DFT results

- L10 NiPt [P4/mmm], compare: elements: RPBE volume calculated with the RPBE functional 13.72 Å3/atom, RPBE formation energy -0.105 eV atom⁻¹, largest atomic magnetic moment calculated with the RPBE functional 0.81 μ_B [measured: Pt0.5Ni0.5 (alloy, Fm-3m): formation enthalpy = -9.264 kJ/mol (298 K, solid solution, from solid Pt and Ni)]
- Ca2Ag4Sn3GeCl16 [P1]: r²SCAN+rVV10 crystal density 3.62 g/cm³, E_hull (compound itself excluded from the hull) 62 meV per atom, E_coh per atom 3.35 eV atom⁻¹